First-principles data

Within GFN1-xTB (tight binding), monoclinic SnSi7Ge8 [No. 6] (+2% biaxial strain in the (100) plane, other dimensions held) is found to have a computed VBM–CBM gap of 0.2 eV.
monoclinic Fe7Co6Ni [No. 10] was studied in MEAM (force field), where its lowest Γ-point phonon frequency excluding acoustic modes (imaginary reported as negative) equals 88.45 cm^-1.
Within HSE06@PBE, tetragonal HfZrGe2O8 [No. 82] is found to have a computed Eg (direct) of 6.230 eV.
Within DFT-PBEsol, cubic Ti3AuC [No. 221] is found to have a ΔHf of -0.7 eV atom⁻¹.
Within DFT-PBE, cubic CeNi4Cd [No. 216] (+1.5% uniaxial strain along [001], other dimensions held) is found to have a lowest Γ-point phonon frequency excluding acoustic modes (imaginary reported as negative) of 101.9 cm^-1.
Within DFT-PBEsol, In2GaP3 [P3m1] is found to have a bulk elastic modulus of 71 GPa.
rhombohedral Tl6SeO6 [No. 148] (on the lattice of Tl6TeO6) was studied in DFT-PBE, where its mean NN distance equals 2.113 Å and its mean Se-site bond distance (CN = 6) equals 1.870 Å.
Within PET-OMAD-S (machine-learned potential), orthorhombic PtAuSn8 [No. 21] (-1.2% biaxial strain in the (010) plane) is found to have an E_strain of 2.189 meV/atom and a mean biaxial stress (tension positive) of -1.204 GPa.